DFT results

| Crystal | Space group | Case | Theory | Remark | Result |
|---|---|---|---|---|---|
| As<sub>2</sub>B<sub>4</sub>NP | Pmm2 | - | PBE+D3(BJ) | - | lowest q = 0 optical phonon frequency ν<sub>opt</sub> (minus sign if imaginary) -104.3 1/cm |
| O<sub>4</sub>SiSn | Cmmm | under biaxial strain of +2.4% in the (001) plane | DFT (LDA) | - | lowest q = 0 optical phonon frequency ν<sub>opt</sub> (minus sign if imaginary) 114.9 1/cm |
| BiCa<sub>6</sub>N<sub>2</sub>Si | Fm-3m | - | DFT-PBEsol | - | lowest q = 0 optical phonon frequency ν<sub>opt</sub> (minus sign if imaginary) 64.24 1/cm |
| hcp zinc | P6<sub>3</sub>/mmc | - | DFT-PBE | - | lowest q = 0 optical phonon frequency ν<sub>opt</sub> (minus sign if imaginary) 67.29 1/cm |
| CN<sub>2</sub>NbTa<sub>2</sub> | P3m1 | - | SevenNet-l3i5 (machine-learned potential) | - | lowest q = 0 optical phonon frequency ν<sub>opt</sub> (minus sign if imaginary) 94.01 1/cm |
| Al<sub>2</sub>SSe | P-6m2 | under biaxial strain of +1.6% in the (0001) plane | PBE+D3(BJ) | - | lowest q = 0 optical phonon frequency ν<sub>opt</sub> (minus sign if imaginary) 25.92 1/cm; mean clamped-ion dielectric constant 6.261 |
| wurtzite zinc telluride | - | - | DFT-PBE | - | lowest q = 0 optical phonon frequency ν<sub>opt</sub> (minus sign if imaginary) 43.03 1/cm |
| iridium monosilicide | P2<sub>1</sub>3 | uniaxial [001] strain of +1% | DFT-r2SCAN | - | lowest q = 0 optical phonon frequency ν<sub>opt</sub> (minus sign if imaginary) 114.1 1/cm |
| CrIn<sub>2</sub>O<sub>6</sub> | P-31m | uniaxially strained by +3% along [0001], zero transverse strain | MACE-MPA-0+D3(BJ) (machine-learned potential) | - | lowest q = 0 optical phonon frequency ν<sub>opt</sub> (minus sign if imaginary) 53.52 1/cm |
| Pt2PdRuGe2Si2 | Pm | - | MACE-MPA-0 (machine-learned potential) | - | lowest q = 0 optical phonon frequency ν<sub>opt</sub> (minus sign if imaginary) 63.78 1/cm |
| marcasite-type iron diselenide | Pnnm | - | DFT (LDA) | doubtful | lowest q = 0 optical phonon frequency ν<sub>opt</sub> (minus sign if imaginary) 154.9 1/cm |
| Al<sub>2</sub>Ru | I4/mmm | - | DFT-PBEsol | - | lowest q = 0 optical phonon frequency ν<sub>opt</sub> (minus sign if imaginary) 252.5 1/cm |
| AlLa<sub>2</sub>O<sub>6</sub>Ru | P4/mmm | - | SevenNet-0 (machine-learned potential) | - | lowest q = 0 optical phonon frequency ν<sub>opt</sub> (minus sign if imaginary) -179.5 1/cm |
| Co<sub>2</sub>CrFe<sub>2</sub>Ni<sub>7</sub> | P-4m2 | - | MEAM (force field) | - | lowest q = 0 optical phonon frequency ν<sub>opt</sub> (minus sign if imaginary) 97.84 1/cm |
| As<sub>4</sub>Ga<sub>5</sub>P | R3m | - | PET-MAD-S 1.6 (machine-learned potential) | - | lowest q = 0 optical phonon frequency ν<sub>opt</sub> (minus sign if imaginary) 45.52 1/cm |
| rock-salt rubidium hydride | Fm-3m | under biaxial strain of -0.75% in the (001) plane | PET-MAD-S 1.6 (machine-learned potential) | - | lowest q = 0 optical phonon frequency ν<sub>opt</sub> (minus sign if imaginary) 430.7 1/cm |
| aluminum niobate | P-4m2 | - | PET-OMAD-S (machine-learned potential) | - | lowest q = 0 optical phonon frequency ν<sub>opt</sub> (minus sign if imaginary) -76.26 1/cm |
| alpha-cuprous aluminum tetrachloride | - | uniaxially strained by +1% along [001], zero transverse strain | DFT-PBEsol | - | lowest q = 0 optical phonon frequency ν<sub>opt</sub> (minus sign if imaginary) 52.54 1/cm; mean clamped-ion dielectric constant 3.150; direction-averaged n(0) 1.775; linear birefringence (e-ray index minus o-ray index) 0.050 |
| SiSn | Pmma | under biaxial strain of -2.4% in the (100) plane | GFN1-xTB (tight binding) | - | lowest q = 0 optical phonon frequency ν<sub>opt</sub> (minus sign if imaginary) -67.05 1/cm |
| SrTiN2 | P-6m2 | - | SevenNet-l3i5 (machine-learned potential) | - | lowest q = 0 optical phonon frequency ν<sub>opt</sub> (minus sign if imaginary) -579.6 1/cm |
| Ge<sub>3</sub>Si | R3m | under biaxial strain of -1.5% in the (0001) plane | PET-OMat-S (machine-learned potential) | - | lowest q = 0 optical phonon frequency ν<sub>opt</sub> (minus sign if imaginary) 66.40 1/cm |
| Ge<sub>7</sub>Sn | P3m1 | - | DFT-PBE | - | lowest q = 0 optical phonon frequency ν<sub>opt</sub> (minus sign if imaginary) 37.98 1/cm |
| IrLaSi<sub>3</sub> | I4mm | under biaxial strain of -2% in the (001) plane | DFT-r2SCAN | - | lowest q = 0 optical phonon frequency ν<sub>opt</sub> (minus sign if imaginary) 120.3 1/cm |
| WO3 | Pm-3m | -0.5% biaxial strain in the (001) plane | AM05 | - | lowest q = 0 optical phonon frequency ν<sub>opt</sub> (minus sign if imaginary) -293.3 1/cm |